Calculated properties

amorphous HfO$_2$ with 6.7 OH nm⁻² after the reaction O-H* + WF$_6$ → O-WF$_5$* + HF, reaction WF5* + H2 → WHF4* + HF, 1.19 nm² cell by r2SCAN+rVV10 (remark: one patch of a glass that a learned potential made; the precursor's own reaction is doubtful) -> W–H bond length of the newly formed bond in the product 1.69 angstrom
Cu2O(100) with 5.6 bridging OH per nm² (a model of copper's native oxide), carrying the product of O-H* + WF6 → O-WF5* + HF, reaction WF5* + H2 → WHF4* + HF, 1.43 nm² cell by r2SCAN+rVV10 -> W–H bond length of the newly formed bond in the product 1.70 angstrom